Simulation summary

Q: What does strained cells' stresses (r2SCAN) give for monoclinic intermetallic K2GaAlSn4 in P21 (temperature: 900, bands: hse06, carriers: electrons, doping: 19)?
A: The longitudinal modulus CL as entered in AMSET is 78 GPa.

Q: What does r²SCAN give for AgNiCoPdO4 in P2/m?
A: The calculated density is 7.64 g/cm3, the energy above the convex hull of competing phases is 23 meV atom⁻¹, the cohesive energy (E_coh) is 4.39 eV per atom and the DOS at the Fermi level is 0.34 per eV per atom.

Q: What does r²SCAN give for Hf8C3N2 in C2/m?
A: The ρph(300 K) along the best-conducting direction (r2SCAN) is 31.71 uOhm cm.

Q: What does r2SCAN+U, with HSE06's ε∞ give for Cr2Ti2O7 in P-1?
A: The static εr is 20.5.

Q: What does r²SCAN give for monoclinic PdGeO4 in P2/m?
A: The direction-averaged CLTE at room temperature (full QHA with r2SCAN) is 6.5 10⁻⁶/K and the r²SCAN fraction of the positive part of CTE(300 K) compensated by modes with γi < 0 is 0.00 %.

Task: estimate the r²SCAN result for orthorhombic YAsSe in Pnma.
Answer: shear modulus of elasticity 52 GPa and Young's modulus of elasticity 128 GPa

Task: estimate the r2SCAN+rVV10 result for tetragonal KSrTiTaO6 in P4mm.
Answer: calculated density 6.09 g/cm3, energy above the convex hull of competing phases 15 meV atom⁻¹ and cohesive energy (E_coh) 6.54 eV per atom

Q: What does r2SCANh give for Cs7Li4TlTa4O16 in P1?
A: The atomic volume is 20.3 Å3/atom.

Task: estimate the r2SCAN+D4 result for BiAsO2S in P21/c.
Answer: calculated density 6.08 g/cm3

Task: estimate the DD-r2SCANH with spin-orbit coupling result for CuAlS2 in P-42c.
Answer: DD-r2SCANH minimum direct gap minus fundamental gap 0.00 eV

Q: What does r2SCAN+rVV10 give for tetragonal intermetallic Zr3Nb4In in P4/mmm?
A: The calculated density is 7.84 g/cm3, the cohesive energy (E_coh) is 6.05 eV per atom and the DOS at the Fermi level is 1.099 per eV per atom.

Task: estimate the r²SCAN result for orthorhombic Be2GeSiN4 in C2221.
Answer: formation enthalpy -1.04 eV per atom

Q: What does Boltzmann equation in PET-MAD, on a structure that the potential relaxed and DFT didn't give for orthorhombic tungsten dioxide (WO2) in P212121 (temperature: 300, grain: 50)?
A: The relative coherence contribution to the lattice thermal conductivity at room temperature (BTE, machine-learned potential) is 2.21 %, the 4ph share of the total scattering rate of heat-carrying phonons at room temperature (phonon BTE with an ML potential) is 1.4 %, the mean free path above which phonons carry half of the heat at room temperature (Boltzmann transport, machine-learned potential) is 132.5 nm, the MLIP lattice thermal conductivity in the a direction at room temperature from the phonon BTE is 19.18 W m-1 K-1, the MLIP-BTE κl ∥ b at room temperature is 18.63 W m-1 K-1 and the phonon thermal conductivity along the c axis at room temperature from the BTE with an ML potential is 16.30 W m-1 K-1.

Q: What does r²SCAN give for a cubic radium titanium tin oxide Ra2TiSnO6(311) slab in Fm-3m?
A: The surface energy σ is 1.34 J m-2.

Task: estimate the r²SCAN result for trigonal Ta6B5S6 in P31m.
Answer: calculated density 8.48 g/cm3, cohesive energy (E_coh) 6.65 eV per atom and DOS at the Fermi level 0.201 per eV per atom

Q: What does r²SCAN give for triclinic Cu4Si2SeS5 in P1?
A: The atomic volume is 17.9 Å3/atom.